bare β-Si3N4(10-10), Cl atom (bonded to Si of the surface; one of 2 alike) of reacted SiCl4 (split into Cl2Si (on N) and 2 × Cl (on Si)), coverage 0.76 per nm² by r2SCAN ΔSCF on r2SCAN+rVV10 geometries (remark: its lab check passed, but had no case like this; other products may be lower) → core-level Cl 2p3/2 binding energy (from the vacuum level of the adsorbate-free surface, calibrated to one measured line) 205.26 eV
gallium nitride (GaN), defect pair of germanium on the gallium site and lithium on the gallium site, charge +1, spin 1, about C1 symmetry, nucleus: N with 3 Ga at 1.94 to 1.95 Å and 1 Li at 2.33 Å, with the most spin by r2SCAN on HSE06 geometries → quadrupole coupling eQVzz/h of ¹⁴N 3.35 MHz, net spin on the atom (in its Voronoi cell) 0.670 electrons
conversion of Mo(N(CH3)2)4(NH3)* to Mo(N(CH3)2)4* + NH3* on the Mo/N-terminated (001) facet of β-Mo2N by harmonic transition-state theory on r2SCAN+rVV10//rev-vdW-DF2 (remark: the same calculation in rev-vdW-DF2 missed its lab check on barriers; may include the slab's own magnetism; the barrier may be far too high, as the path may not begin at the reactant's lowest pose; no saddle, as the path falls straight to the products; further bonds break past the saddle) → log10 of the forward rate constant in s⁻¹ (200 °C) 7.4, log10 of the forward rate constant in s⁻¹ (300 °C) 8.4, log10 of the forward rate constant in s⁻¹ (400 °C) 9.2
amorphous Sc2O3 network, reaction Sc-O + HF → Sc-F + H-O of one molecule with one Sc-O bond, at one 2.06 Å bond picked for a low transition state, with the attacked Sc bonded to 6 O, and the leaving O to 4 Sc at angles of 98°, 103° and 145° to the bond, before the molecule comes by r2SCAN+rVV10 (remark: a learned potential made the glass) → Bader charge of the attacked Sc 2.10 e, Bader charge of the leaving O -1.38 e
AlN(0001) with 75% F coverage relative to the top-layer Al sites, surface Al atom (bonded to F and 3 N; 1.7 Å below the adsorbate-free surface's top heavy atom) beside intact adsorbed BCl3, surface coverage 1.00 nm⁻² by r2SCAN ΔSCF on r2SCAN+rVV10 geometries (remark: its lab check passed, but had no case like this; the slab has an unscreened polarization field; the slab's own field lowers the top's lines by roughly 0.55 eV against the substrate's; a bond of the surface opens) → core-level Al 2p3/2 binding-energy shift (relative to the substrate's own line) -0.33 eV, initial-state part of the Al 2p3/2 shift (relative to the substrate's own line) -0.74 eV
reaction MoO2(acac)2(g) + 11/2 O2(g) → Mo(s) + 10 CO(g) + 7 H2O(g), acac: acetylacetonate by rev-vdW-DF2 (remark: this method missed its lab check, putting depositions too far uphill) → electronic reaction energy -9.43 eV, reaction free energy with each gas at 1 bar (200 °C) -17.92 eV, reaction free energy with each gas at 1 bar (300 °C) -19.55 eV, reaction free energy with each gas at 1 bar (400 °C) -21.17 eV
monoclinic ZrO2 (P21/c), Ti on Zr's site next to interstitial O, charge -1, spin 1/2, about C1 symmetry, nucleus: O with 1 O at 2.04 Å and 3 Zr at 2.09 to 2.22 Å, 2.04 Å from the atom with the most spin by PBEsol on HSE06 geometries (remark: this charge is never the stable one) → isotropic ¹⁷O hyperfine coupling a -34.5 MHz, axial ¹⁷O hyperfine coupling b (A∥ = a + 2b) -61.7 MHz, quadrupole coupling eQVzz/h of ¹⁷O -4.14 MHz, net spin on the atom (in its Voronoi cell) 0.385 electrons
B out-diffusion at Si-terminated ZrSi2(021), a, b, c with c < a < b, 1.6 atoms of B per nm², segregation from the most stable site ≤ 2.58 Å deep to the most stable surface site by BEEF-vdW on rescaled rev-vdW-DF2 geometries (remark: not checked against measurements; metastable, as a structure with a displaced host atom lies lower; the saddle leads to a state with a displaced host atom) → overall barrier (without zero-point energy) 0.43 eV